gas-phase dissociative ionization e⁻ + Ga(Me-amd) → Ga⁺ + Me-amd + 2 e⁻, Me-amd: N,N'-dimethylacetamidinato by CCSD(T)//ωB97X-D3(BJ) (remark: not checked against measurements) => thermodynamic threshold energy at 0 K 9.68 eV
amorphous HfO2 with 6.7 OH per nm², reaction O-H* + Hf(NMe2)4 → O-Hf(NMe2)3* + HNMe2 (Hf(NMe2)4 = tetrakis(dimethylamido)hafnium) at a full inhibitor layer of hexanethiol (bound by HexSH + OH* → C6H13S* + H2O; 4.2 per nm²), 1.19 nm² cell by ωB97M-V//r2SCAN+rVV10 (remark: not checked against measurements; a higher saddle may lie on the way; one patch of a glass that a learned potential made; the top may be a constrained point on the way into the layer) => transition-state energy relative to the separated reactants 1.56 eV, E_TS(inhibited) − E_TS(uninhibited), each at its best site 3.69 eV